Computed values

1. atomic iodine adsorbed as a layer on Si-terminated NbSi₂(101̄2), 1.53 nm² cell: r2SCAN+rVV10//rev-vdW-DF2 (remark: not checked against measurements; the surface itself rearranges) integral formation energy per adsorbate at 6.5 nm⁻², referred to gaseous I2 -1.62 eV, integral formation energy per adsorbate at 7.8 nm⁻², referred to gaseous I2 -1.37 eV
2. CHC adlayer on Al-terminated Al₃Ta(110), 1.4 nm² cell: r2SCAN+rVV10//rev-vdW-DF2 (remark: not checked against measurements; the surface itself rearranges; a forced packing, past saturation) mean formation energy per adsorbate at 12.9 per nm², against CH₄(g) and H₂(g) 4.53 eV
3. CH₃O* on Si-terminated PtSi(011) (axis setting b < a < c), 1.58 nm² cell: optB88-vdW//rev-vdW-DF2 (remark: not checked against measurements) adsorbate formation energy, averaged over all adsorbates at 0.6/nm², with respect to CH₄(g), H₂O(g) and H₂(g) -0.56 eV, adsorbate formation energy, averaged over all adsorbates at 2.5/nm², with respect to CH₄(g), H₂O(g) and H₂(g) -0.61 eV, adsorbate formation energy, averaged over all adsorbates at 3.8/nm², with respect to CH₄(g), H₂O(g) and H₂(g) -0.62 eV, adsorbate formation energy, averaged over all adsorbates at 5.1/nm², with respect to CH₄(g), H₂O(g) and H₂(g) -0.63 eV
4. acac/Rh(211), 1.78 nm² cell, acac: acetylacetonate: optB88-vdW//rev-vdW-DF2 (remark: not checked against measurements) adsorbate formation energy, averaged over all adsorbates at 0.6/nm², with respect to CH₄(g), H₂O(g) and H₂(g) 3.47 eV, adsorbate formation energy, averaged over all adsorbates at 1.1/nm², with respect to CH₄(g), H₂O(g) and H₂(g) 3.43 eV, adsorbate formation energy, averaged over all adsorbates at 1.7/nm², with respect to CH₄(g), H₂O(g) and H₂(g) 3.46 eV, adsorbate formation energy, averaged over all adsorbates at 2.2/nm², with respect to CH₄(g), H₂O(g) and H₂(g) 3.44 eV, adsorbate formation energy, averaged over all adsorbates at 2.8/nm², with respect to CH₄(g), H₂O(g) and H₂(g) 3.79 eV, adsorbate formation energy, averaged over all adsorbates at 3.4/nm², with respect to CH₄(g), H₂O(g) and H₂(g) 4.07 eV
5. surface-bound NH₂ on the mixed Hf/N-terminated (100) plane of HfN, 1.03 nm² cell: rev-vdW-DF2 (remark: not checked against measurements; lies above a mixture of thinner and denser layers in rev-vdW-DF2; the program warned about an electronic state) mean formation energy per adsorbate at 3.9 per nm², against NH₃(g) and H₂(g) -1.21 eV, mean formation energy per adsorbate at 5.8 per nm², against NH₃(g) and H₂(g) -1.23 eV
6. surface-bound CH₃C on the mixed Co/Si-terminated (100) plane of CoSi, 1.17 nm² cell: rev-vdW-DF2 (remark: not checked against measurements) mean formation energy per adsorbate at 0.9 per nm², against CH₄(g) and H₂(g) 1.81 eV, mean formation energy per adsorbate at 2.6 per nm², against CH₄(g) and H₂(g) 1.76 eV, mean formation energy per adsorbate at 4.3 per nm², against CH₄(g) and H₂(g) 1.88 eV, mean formation energy per adsorbate at 5.1 per nm², against CH₄(g) and H₂(g) 1.90 eV, mean formation energy per adsorbate at 6.0 per nm², against CH₄(g) and H₂(g) 2.09 eV, mean formation energy per adsorbate at 6.8 per nm², against CH₄(g) and H₂(g) 2.20 eV
7. CHC(ads) layer on NiSi(010) (Ni/Si-term., b < a < c), 1.16 nm² cell: optB88-vdW//rev-vdW-DF2 (remark: not checked against measurements; the surface itself rearranges) mean formation energy per adsorbate at 10.4 per nm², against CH₄(g) and H₂(g) 3.52 eV
8. surface-bound NH on the mixed Al/Ni-terminated (110) plane of NiAl, 0.94 nm² cell: optB88-vdW//rev-vdW-DF2 (remark: not checked against measurements; lies above a mixture of thinner and denser layers in rev-vdW-DF2) mean formation energy per adsorbate at 4.3 per nm², against NH₃(g) and H₂(g) -0.52 eV
9. adlayer of Cp on Si-terminated ZrSi2(021) (axes c < a < b), 1.53 nm² cell: rev-vdW-DF2 (remark: not checked against measurements; at best metastable in rev-vdW-DF2; a forced packing, past saturation) mean formation energy per adsorbate at 6.6 per nm², against CH₄(g) and H₂(g) 6.49 eV
10. OH* adlayer on β-Mo₂N(001) (Mo/N termination), 1.08 nm² cell: r2SCAN+rVV10//rev-vdW-DF2 (remark: not checked against measurements) mean formation energy per adsorbate at 12.0 per nm², against H₂O(g) and H₂(g) -1.13 eV, mean formation energy per adsorbate at 13.0 per nm², against H₂O(g) and H₂(g) -1.03 eV, mean formation energy per adsorbate at 14.8 per nm², against H₂O(g) and H₂(g) -0.78 eV, mean formation energy per adsorbate at 16.7 per nm², against H₂O(g) and H₂(g) -0.56 eV
11. adlayer of ScCp on Al/Sc-terminated Al3Sc(111), 2.03 nm² cell: r2SCAN+rVV10//rev-vdW-DF2 (remark: not checked against measurements; the surface itself rearranges; at best metastable in rev-vdW-DF2) E_f per adsorbate at 4.9 nm⁻² (average, referenced to Sc(s), CH₄(g) and H₂(g)) 4.64 eV
12. atomic cobalt adsorbed as a layer on Si-terminated CoSi₂(111), 1.12 nm² cell: r2SCAN+rVV10//rev-vdW-DF2 (remark: not checked against measurements) mean formation energy per adsorbate under Co-rich conditions (μ_Co of the bulk solid) at 0.9 nm⁻² -0.29 eV
13. adlayer of Me-amd on Ru/Si-terminated CsCl-type RuSi(110), 0.97 nm² cell, Me-amd: N,N'-dimethylacetamidinate: rev-vdW-DF2 (remark: not checked against measurements; the surface itself rearranges; at best metastable in rev-vdW-DF2; a forced packing, past saturation) adsorbate formation energy, averaged over all adsorbates at 5.1/nm², with respect to CH₄(g), NH₃(g) and H₂(g) 5.17 eV
14. B adatom overlayer on Ir(211), 1.09 nm² cell: rev-vdW-DF2 (remark: the surface itself rearranges) mean formation energy per adsorbate at 11.0 per nm², against BH₃(g) and H₂(g) -1.51 eV, mean formation energy per adsorbate at 20.1 per nm², against BH₃(g) and H₂(g) -1.34 eV
15. adlayer of EtCp on Si-terminated IrSi(011) (axes b < a < c), 1.57 nm² cell: RPBE//rev-vdW-DF2 (remark: not checked against measurements) mean formation energy per adsorbate at 0.6 per nm², against CH₄(g) and H₂(g) 7.88 eV, mean formation energy per adsorbate at 1.3 per nm², against CH₄(g) and H₂(g) 7.90 eV, mean formation energy per adsorbate at 1.9 per nm², against CH₄(g) and H₂(g) 7.91 eV, mean formation energy per adsorbate at 2.5 per nm², against CH₄(g) and H₂(g) 7.94 eV, mean formation energy per adsorbate at 3.2 per nm², against CH₄(g) and H₂(g) 8.10 eV, mean formation energy per adsorbate at 3.8 per nm², against CH₄(g) and H₂(g) 8.33 eV
16. an adlayer of atomic N on Si-terminated HfSi(210) (axes b < c < a), 1.07 nm² cell: r2SCAN+rVV10//rev-vdW-DF2 (remark: not checked against measurements; the surface itself rearranges; lies above a mixture of thinner and denser layers in rev-vdW-DF2) integral formation energy per adsorbate at 9.4 nm⁻², referred to gaseous N₂ -1.27 eV
17. an adlayer of CHC on Si/Ti-terminated C54-TiSi2(131) (axes a < b < c), 1.11 nm² cell: r2SCAN+rVV10//rev-vdW-DF2 (remark: not checked against measurements; the surface itself rearranges) mean formation energy per adsorbate at 6.3 per nm², against CH₄(g) and H₂(g) 3.33 eV, mean formation energy per adsorbate at 8.1 per nm², against CH₄(g) and H₂(g) 3.61 eV, mean formation energy per adsorbate at 9.0 per nm², against CH₄(g) and H₂(g) 3.75 eV
18. an adlayer of OH on Mo/Si-terminated tetragonal MoSi2(110), 1.25 nm² cell: optB88-vdW//rev-vdW-DF2 (remark: not checked against measurements; at best metastable in rev-vdW-DF2; lies above a mixture of thinner and denser layers in rev-vdW-DF2) mean formation energy per adsorbate at 12.0 per nm², against H₂O(g) and H₂(g) -0.73 eV
19. overlayer of NH₂ species on the ScSi(010) slab terminated by both Sc and Si atoms (bulk axes c < a < b), 1.16 nm² cell: optB88-vdW//rev-vdW-DF2 (remark: not checked against measurements; the surface itself rearranges; lies above a mixture of thinner and denser layers in rev-vdW-DF2) mean formation energy per adsorbate at 11.2 per nm², against NH₃(g) and H₂(g) -0.86 eV
20. adlayer of CN on silicon-terminated RhSi (011) of MnP prototype (lattice constants b < a < c), 1.58 nm² cell: optB88-vdW//rev-vdW-DF2 (remark: not checked against measurements; the surface itself rearranges; lies above a mixture of thinner and denser layers in rev-vdW-DF2) adsorbate formation energy, averaged over all adsorbates at 8.8/nm², with respect to CH₄(g), NH₃(g) and H₂(g) 2.65 eV
21. adsorption layer of NH on the (101̄1) facet of epsilon-phase TaN with nitrogen termination, 1.12 nm² cell: optB88-vdW//rev-vdW-DF2 (remark: not checked against measurements; the surface itself rearranges; lies above a mixture of thinner and denser layers in rev-vdW-DF2) mean formation energy per adsorbate at 10.7 per nm², against NH₃(g) and H₂(g) -0.10 eV
22. adlayer of atomic Al on Al-terminated γ-TiAl(110), 1.37 nm² cell: rev-vdW-DF2 (remark: not checked against measurements) mean formation energy per adsorbate under Al-rich conditions (μ_Al of the bulk solid) at 0.7 nm⁻² 0.23 eV, mean formation energy per adsorbate under Al-rich conditions (μ_Al of the bulk solid) at 8.8 nm⁻² -0.15 eV, mean formation energy per adsorbate under Al-rich conditions (μ_Al of the bulk solid) at 11.0 nm⁻² -0.15 eV, mean formation energy per adsorbate under Al-rich conditions (μ_Al of the bulk solid) at 17.5 nm⁻² -0.12 eV
23. CHC adsorbed on Mo(110), 1.12 nm² cell: r2SCAN+rVV10//rev-vdW-DF2 (remark: a forced packing, past saturation) mean formation energy per adsorbate at 8.0 per nm², against CH₄(g) and H₂(g) 2.16 eV
24. an adlayer of atomic B on Ru(10-11), 0.93 nm² cell: rev-vdW-DF2 (remark: lies above a mixture of thinner and denser layers in rev-vdW-DF2) mean formation energy per adsorbate at 9.7 per nm², against BH₃(g) and H₂(g) -1.67 eV